HfCp(NMe2)3 adsorbed on bare θ-TaN(0001), ending in Ta, intact molecule, surface coverage 1.12 nm^-2 by rev-vdW-DF2 (remark: the surface is metastable, as it has a lower form) → shortest N-Ta bond length between adsorbate and surface 2.30 Å